At the r²SCAN+rVV10 level, the reaction O-H* + P(NMe2)3 → O-P(NMe2)2* + HNMe2 (first ligand exchange) on hydroxylated α-Al2O3(0001), with 15.3 bridging OH per nm² (1.37 nm² supercell) shows a zero-point correction to the activation barrier (from the adsorbed state) of 0.00 eV, a zero-point correction to the transition-state energy (relative to the separated reactants) of 0.01 eV, a zero-point correction to the adsorption energy before reaction of 0.00 eV and a zero-point correction to the reaction energy (from the separated reactants to the separated products) of -0.05 eV. At the r²SCAN+rVV10 level, the etch step (*O)3SiF + HF(g) + H2O(g) → (*O)2SiF2 + *OH + H2O(g) (HF breaking the Si-O back bond, with H2O as the proton's relay) on non-crystalline SiO2 with free OH at an areal density of 1.4 nm⁻² (Si site with initial bond lengths Si-F 1.58 Å and Si-O 1.63, 1.63, 1.65 Å, breaking the 1.65 Å bond, 1.45 nm² cell) (remark: one patch of a glass that a learned potential made; one site of one small amorphous model; other bonds change too; the saddle covers only part of the step; the surface is metastable, as it has a lower form) shows a zero-point correction to the activation barrier (from the adsorbed state) of -0.04 eV and a zero-point correction to the transition-state energy (relative to the separated reactants) of 0.15 eV.